DFT results

Crystal, Method, d(Sb-O) to the leaving ligand in the reactant [Å], Cumulative Wiberg-Mayer bond order of the leaving ligand to the remaining fragment, Compliance-based force constant of the bond that breaks [N/m], Bader charge of the leaving ligand in the reactant [e], Electronic dissociation energy to unrelaxed fragments [kJ/mol]
gas-phase reaction SbCl2(OiPr) → SbCl2 + OiPr, PBE0-D3(BJ), 1.919, 0.83, 356, -0.59, 317
gas-phase reaction Sb(OH)2 → Sb(OH) + OH, PBE0-D3(BJ), 1.963, 0.82, 299, -0.63, 339
gas-phase reaction SbH2(OMe) → SbH2 + OMe, PBE0-D3(BJ), 1.961, 0.77, 315, -0.62, 274